Simulation summary

## WNbO4 (space group Cmmm), +4.5% biaxial strain in the (001) plane
r²SCAN results
density of states within about 0.2 eV of the Fermi level: 0.466 states/eV per atom

## PbSnNb2O6 (space group P4/mmm)
LDA results
density of states within about 0.2 eV of the Fermi level: 0.400 states/eV per atom

## Li3ZnSn (space group R3m)
PBE results
density of states within about 0.2 eV of the Fermi level: 0.217 states/eV per atom

## fcc copper
LDA (VWN) results
density of states within about 0.2 eV of the Fermi level: 0.306 states/eV per atom
mean Fermi velocity: 10.84 10⁵ m/s

## Pd1 Si4 Ti1 Zr2 (space group No. 6)
r²SCAN results
density of states within about 0.2 eV of the Fermi level: 0.374 states/eV per atom

## 1T-platinum(IV) selenide, -3% (0001) biaxial strain, out-of-plane dimension fixed
LDA results
density of states within about 0.2 eV of the Fermi level: 0.264 states/eV per atom
mean Fermi velocity: 5.049 10⁵ m/s

## PtNi3 (space group Pmmm)
PBEsol results
density of states within about 0.2 eV of the Fermi level: 1.555 states/eV per atom
mean Fermi velocity: 2.349 10⁵ m/s
spin polarisation near the Fermi level: -71.43 %
largest spin moment on one atom: 0.735 μB

## Co1 Hf1 Ni1 Si2 (space group No. 119), +3.6% shear, axes [001] and [110]
PBEsol results
density of states within about 0.2 eV of the Fermi level: 0.700 states/eV per atom
spin polarisation near the Fermi level: 4.77 %
largest spin moment on one atom: 0.258 μB
energy relative to the unstrained cell: 5.771 meV/atom
shear stress: 3.901 GPa

## Bi2 In3 Sb2 Tl1 (space group No. 8)
LDA results
remark: doubtful
density of states within about 0.2 eV of the Fermi level: 0.059 states/eV per atom

## ReSeS, sheet, on the lattice of TaSeS
PBEsol results
density of states within about 0.2 eV of the Fermi level: 0.698 states/eV per atom

## In1 Li1 O1 (space group No. 123), -2.25% isotropic strain within the (001) plane
LDA+SOC results
density of states within about 0.2 eV of the Fermi level: 0.151 states/eV per atom
mean Fermi velocity: 7.675 10⁵ m/s

## Rh3 Ru7 (space group No. 187)
LDA results
density of states within about 0.2 eV of the Fermi level: 0.944 states/eV per atom